Simulation summary

We ran r2SCAN on a H-on-As substitution in zincblende indium(III) arsenide (relaxed off-site H, interstitial–vacancy-like configuration, defect charge +2) and found that its interatomic distance from H to each of its 2 nearest In among the neighbours of H and of its original site is 2.09 Å and its distance r(H–In) to the 3rd–4th nearest In (counting atoms neighbouring H or its initial position) is 3.90 Å.
When a H-on-P substitution in zincblende indium(III) phosphide [F-43m, no. 216] (relaxed off-site H configuration, +2 charge state) is calculated with HSE06, the interatomic distance from H to each of its 2 nearest In among the neighbours of H and of its original site is 2.09 Å, the spring constant for stretching between hydrogen and each of the 2 closest indium atoms adjacent to it or to its initial position is 0.0 eV/Å², the distance r(H–In) to the 3rd–4th nearest In (counting atoms neighbouring H or its initial position) is 3.72 Å and the radial force constant for the 3rd to 4th shortest H–In contacts (counting In atoms neighbouring H or its unrelaxed site) is -0.2 eV/Å².